Task: estimate the ωB97M-V//r²SCAN+rVV10 result for AlMe2Cl adsorbed on a free monolayer of MoS2 (undissociated, 0.72 molecules/nm²) (remark: not checked against measurements).
Answer: E_ads (vs. ½ [AlMe2Cl]2) 0.05 eV

Q: What does rev-vdW-DF2 give for atomic H on the Cu(100) surface (1.7 H atoms/nm², most stable site) (remark: this method missed its lab check on pure metals)?
A: The dissociative adsorption energy of gaseous H2 per H atom (negative for exothermic adsorption) is -0.10 eV.

Task: estimate the RPBE-D3//r²SCAN+rVV10 result for trimethylaluminium adsorbed on the Ge(111) surface with each topmost Ge bonded to a single H (undissociated, 0.80 molecules/nm²) (remark: not checked against measurements).
Answer: adsorption energy referenced to half a gas-phase Al2Me6 dimer -0.04 eV

Q: What does rev-vdW-DF2 on r²SCAN+rVV10 geometries give for one HF molecule on free-standing monolayer h-BN with a four-atom hole (one N and its three neighbours) whose 6 rim atoms are replaced by O (remark: r2SCAN+rVV10 missed its lab check on the few such cases measured)?
A: The energy of physisorption (negative if energetically favourable) is -0.410 eV.

Q: What does BEEF-vdW on rescaled rev-vdW-DF2 geometries give for F(ads) on the Pd (100) facet (fluorine coverage of 1.6 nm⁻², most stable position) (remark: the same calculation in rev-vdW-DF2 missed its lab check on pure metals)?
A: The adsorption energy (F taken from gaseous HF minus ½ H2, negative if exothermic) is 0.28 eV.

Q: What does RPBE//r²SCAN+rVV10 give for the reaction GaCH3(g) → GaCH3* (adsorption of a growth species) on H/GaN(0001) (3/4 ML H, 1.05 nm² supercell) (remark: not checked against measurements)?
A: The adsorption energy E_ads (negative if bound) is -1.57 eV.

Task: estimate the r²SCAN+rVV10 result for AlMe2Cl adsorbed on amorphous Ta2O5 with 4.7 OH per nm² (undissociated, 0.79 molecules/nm²) (remark: not checked against measurements; one small patch, and a learned potential made the glass; the surface is metastable, as it has a lower form).
Answer: E_ads (vs. ½ [AlMe2Cl]2) -1.42 eV

Task: estimate the rev-vdW-DF2 result for AlMe2Cl adsorbed on Ru(0001), with a quarter layer of O in hcp hollows (2×2) (undissociated, 0.99 molecules/nm²) (remark: not checked against measurements).
Answer: E_ads (vs. ½ [AlMe2Cl]2) -1.39 eV

Task: estimate the r²SCAN+rVV10 result for the reaction GaCl(g) → GaCl* (adsorption of a growth species) on clean AlN(10-10) surface (cell cross-section 1.23 nm² parallel to the surface) (remark: not checked against measurements).
Answer: adsorption energy E_ads (negative if bound) -2.74 eV

Q: What does rev-vdW-DF2 give for H(ads) on the Si-terminated (011) face of PtSi (axes b < a < c, 1.3 H atoms/nm², most stable site) (remark: this method missed its lab check on pure metals; run without spin, though it may be magnetic)?
A: The dissociative adsorption energy of gaseous H2 per H atom (negative for exothermic adsorption) is -0.62 eV.

Task: estimate the RPBE on rescaled rev-vdW-DF2 geometries result for atomic O on the Ru/Si-terminated CsCl-type RuSi(110) surface (oxygen coverage of 1.4 nm⁻², most stable position) (remark: the same calculation in rev-vdW-DF2 missed its lab check on pure metals).
Answer: ΔE_ads for H2O(g) + * → O* + H2(g) (negative if exothermic) 0.19 eV

Q: What does r²SCAN+rVV10 give for one H2 molecule on free-standing graphene with a single C vacancy (remark: r2SCAN+rVV10 missed its lab check on the few such cases measured; the molecule can also react with the sheet)?
A: The energy of physisorption (negative if energetically favourable) is -0.050 eV.